Calculated properties

Task: estimate the r2SCAN result for Si on Al's site in α-Al2O3 (space group R-3c).
Answer: E(+/-) - E_VBM 6.29 eV

Task: estimate the DD-RSH-CAM result for Te on the S site in SSr3Te2 (space group I4/mmm) (remark: further charges may be stable).
Answer: E(2+/0) - E_VBM 0.04 eV and E_CBM - E(2+/0) 2.99 eV